Computed values

Crystal & System & Method & Remark & Initial-state In 1s core-level binding energy shift relative to the In average in the defect-free film [eV] & In 1s binding energy shift in the initial-state approximation, relative to the same atom without the defect [eV] \\
\hline
amorphous In-Zn-O with In:Zn = 1:5 & In atom (bonded to 5 O; 2.85 Å from the defect) at an O vacancy holding two H (charge +2; as one H on metal and a hydroxyl; the missing O was bonded to 2 In and 2 Zn; nearest metals Zn at 1.9 Å, Zn at 1.9 Å, In at 2.6 Å, In at 2.9 Å and Zn at 3.3 Å) & DFT (r2SCAN) & not checked against measurements; a learned potential made the glass; without the cell's charged background, about 0.2 eV higher per unit of positive charge; with the core hole its sign may differ & 0.36 & 0.04 \\